DFT results

PET-OMat-S (machine-learned potential) run on LaMn2Li3 (P6/mmm), -1.2% uniaxial strain along [1-100] finished: E(ε) − E(0) = 0.244 meV per atom, axial stress under uniaxial loading (tensile positive) = -0.351 GPa
PET-OMat-S+D3(BJ) (machine-learned potential) run on 2H-SiC (P63mc), +1% biaxial strain in the (0001) plane, other dimensions held finished: E(ε) − E(0) = 3.874 meV per atom, mean in-plane stress σ_∥ (positive = tensile) = 5.873 GPa
PET-OMat-S (machine-learned potential) run on AlHf2VO8 (I-4), +2.4% biaxial strain in the (001) plane finished: E(ε) − E(0) = 15.90 meV per atom, mean in-plane stress σ_∥ (positive = tensile) = 9.774 GPa
non-SCC DFTB (tight binding) run on beta-quartz SiO2, -1.2% biaxial strain in the (10-10) plane finished: E(ε) − E(0) = 2.559 meV per atom, mean in-plane stress σ_∥ (positive = tensile) = -2.626 GPa
PET-OMat-S (machine-learned potential) run on MnFeGe2 (P21), -0.8% uniaxial strain along [100] finished: E(ε) − E(0) = 0.464 meV per atom, axial stress under uniaxial loading (tensile positive) = -1.417 GPa
PBE+D3(BJ) run on ordered W0.5Mo0.5STe (P-6m2), -1% uniaxial strain along [0001] finished: E(ε) − E(0) = 0.546 meV per atom, axial stress under uniaxial loading (tensile positive) = -0.762 GPa
CHGNet 0.3.0 (machine-learned potential) run on K2AgFeF6 (Fm-3m), +2% uniaxial strain along [111] (remark: not the ground state) finished: E(ε) − E(0) = 0.038 meV per atom, axial stress under uniaxial loading (tensile positive) = -0.013 GPa
DFT (LDA) run on ordered Sc0.5Ga0.5N (R-3m), -1% biaxial strain in the (0001) plane finished: E(ε) − E(0) = 3.481 meV per atom, mean in-plane stress σ_∥ (positive = tensile) = -5.630 GPa
DFT (PBE) run on wurtzite ZnO (P63mc), +1.2% uniaxial strain along [0001] finished: E(ε) − E(0) = 0.741 meV per atom, axial stress under uniaxial loading (tensile positive) = 1.739 GPa
PET-MAD-S 1.6 (machine-learned potential) run on MgZn3O4 (P3m1), +1% uniaxial strain along [0001] finished: E(ε) − E(0) = 0.527 meV per atom, axial stress under uniaxial loading (tensile positive) = 1.423 GPa
PET-OMat-S+D3(BJ) (machine-learned potential) run on InSbSeTe2 (R3m), -0.75% uniaxial strain along [1-100] finished: E(ε) − E(0) = 0.235 meV per atom, axial stress under uniaxial loading (tensile positive) = -0.341 GPa
DFT (PBE) run on 2H-CuScO2 (P63/mmc), -1% biaxial strain in the (0001) plane finished: E(ε) − E(0) = 2.069 meV per atom, mean in-plane stress σ_∥ (positive = tensile) = -2.267 GPa
r2SCAN+D3(BJ)-ATM run on Cd3MgZn2O6 (P31m), -0.5% uniaxial strain along [11-20] finished: E(ε) − E(0) = 0.084 meV per atom, axial stress under uniaxial loading (tensile positive) = -0.381 GPa
revPBE run on In4GaAlN6 (Cm), -2% uniaxial strain along [001] finished: E(ε) − E(0) = 2.928 meV per atom, axial stress under uniaxial loading (tensile positive) = -3.150 GPa
rev-vdW-DF2 run on ordered WS0.75Se0.5Te0.75 (Pm), +3% biaxial strain in the (001) plane finished: E(ε) − E(0) = 23.79 meV per atom, mean in-plane stress σ_∥ (positive = tensile) = 5.359 GPa
PET-OMat-S (machine-learned potential) run on HfTa2C3 (C2/m), +3% uniaxial strain along [010], other dimensions held finished: E(ε) − E(0) = 16.13 meV per atom, axial stress under uniaxial loading (tensile positive) = 14.45 GPa
DFT (PBEsol) run on SnPtSe4, sheet, +2% biaxial strain in its plane finished: E(ε) − E(0) = 8.394 meV per atom, avg. in-plane σ_2D (tension > 0) = 1.617 N/m
Stillinger-Weber (force field) run on Cd2ZnS3 (I-4m2), +2% uniaxial strain along [100] finished: E(ε) − E(0) = 3.050 meV per atom, axial stress under uniaxial loading (tensile positive) = 2.115 GPa
MACE-MPA-0 (machine-learned potential) run on InCu7O4 (P2/m), +1.5% biaxial strain in the (100) plane finished: E(ε) − E(0) = 1.066 meV per atom, mean in-plane stress σ_∥ (positive = tensile) = 0.794 GPa
DFT (r2SCAN) run on Nb2CN (P4/nmm), -2.4% uniaxial strain along [001], other dimensions held (remark: doubtful) finished: E(ε) − E(0) = 14.58 meV per atom
DFT (PBEsol) run on SrAgSF (P4/nmm), -1.2% uniaxial strain along [001] finished: E(ε) − E(0) = 0.510 meV per atom, axial stress under uniaxial loading (tensile positive) = -0.632 GPa
PET-MAD-S 1.6+D3(BJ) (machine-learned potential) run on tetragonal perovskite SrHfO3, -1.6% biaxial strain in the (001) plane finished: E(ε) − E(0) = 6.969 meV per atom, mean in-plane stress σ_∥ (positive = tensile) = -5.250 GPa
DFT (PBE) run on CaCd2As2 (P-3m1), +1.5% biaxial strain in the (0001) plane finished: E(ε) − E(0) = 3.422 meV per atom, mean in-plane stress σ_∥ (positive = tensile) = 1.596 GPa
revTPSS run on CdGeS2 (I4/mcm), +3.6% biaxial strain in the (001) plane (remark: doubtful: it includes the strain energy of another functional's geometry) finished: E(ε) − E(0) = 0.611 meV per atom